Calculated properties

Q: What does r2SCAN on HSE06 geometries give for Ir on In's site in bixbyite In2O3 (Ia-3) (charge +2, spin 1, on the In site with 6 O at a mean 2.18 Å, about Ci symmetry, nucleus: In with 6 O at 2.10 to 2.41 Å, 3.39 Å from the atom with the most spin, mean of 2 alike)?
A: The quadrupole coupling eQVzz/h of ¹¹⁵In is 213 MHz and the net spin on the atom (in its Voronoi cell) is 0.011 electrons.